DFT results

MACE-MPA-0 (machine-learned potential) predicts that BiO3Ru [R3c, no. 161] has a second-order elastic constant C44 of 48.16 GPa, a νH of 0.366, a vL (polycrystal) of 4.298 km s⁻¹, a polycrystalline transverse sound velocity of 1.976 km s⁻¹ and a Debye temperature from elastic constants of 283.5 K.
MACE-MPA-0 (machine-learned potential) predicts that BiFeMoP [P3m1, no. 156] has a second-order elastic constant C44 of 32.87 GPa, a νH of 0.320, a vL (polycrystal) of 4.135 km s⁻¹, a polycrystalline transverse sound velocity of 2.127 km s⁻¹ and a Debye temperature from elastic constants of 277.3 K.
GGA-PBE gives Pb2Se3Sn [P-3m1, no. 164] a second-order elastic constant C44 of 41.16 GPa, a νH of 0.252, a vL (polycrystal) of 3.407 km s⁻¹, a polycrystalline transverse sound velocity of 1.963 km s⁻¹ and a Debye temperature from elastic constants of 210.4 K.
PBE+D3(BJ) gives BiSbSe3 [R3m, no. 160] a second-order elastic constant C44 of 29.71 GPa and a νH of 0.240.